formula & symmetry & system & theory & calculated smallest direct gap [eV] \\
\hline
Ag2TaNbO6 & R3 & under biaxial strain of +3.6% in the (0001) plane, other dimensions fixed & HSE06@PBE & 3.815 \\
Ga2SeS & P63mc & +1.5% biaxial strain in the (0001) plane, other dimensions held & HSE06@PBE & 1.673 \\